Crystal & Symmetry & Case & Theory & Remark & Result \\
\hline
Hf$_{2}$TaTe$_{6}$ (hafnium tantalum telluride) & C2/m, no. 12 & - & r2SCAN+D3(BJ) & - & compression modulus 28 GPa \\
Rb2CdGeTe4 & I-42m & - & MACE-MPA-0 (machine-learned potential) & without LO-TO splitting & highest-frequency Γ mode without LO–TO splitting 200 cm⁻¹ \\
Ti-Cd-Mg compound TiCdMg$_{2}$ & P4/mmm, no. 123 & - & vdW-DF & - & density of states within about 0.2 eV of the Fermi energy 1.109 states/eV per atom; mean Fermi velocity ⟨v$_{F}$⟩ 2.798 10⁵ m/s \\
Al$_{2}$Te$_{2}$S$_{3}$ & C2/m, no. 12 & - & r2SCAN+rVV10 & doubtful & m$_{h}$* (harmonic average over directions) 0.239 m_e \\
Al$_{5}$GaP$_{5}$As & Pmm2, no. 25 & - & HSE06 & - & d$_{max}$ from Ga to its first coordination shell 2.378 Å \\
SrCoPdO$_{6}$ (strontium cobalt palladium oxide) & P312, no. 149 & - & PET-OMat-S (machine-learned potential) & without LO-TO splitting & highest-frequency Γ mode without LO–TO splitting 597 cm⁻¹ \\
ZnTl2CdF6 & P4/mmm & at 3 GPa & RS-DDH & doubtful: the step to a band edge, which was taken from another method's bands, may not hold here & calculated E$_{g}$ 5.9 eV \\
Cs-Au-Bi compound Cs$_{2}$AuBi & Cmcm, no. 63 & - & M11-L & - & calculated lowest direct band-gap energy E$_{dir}$ 1.013 eV \\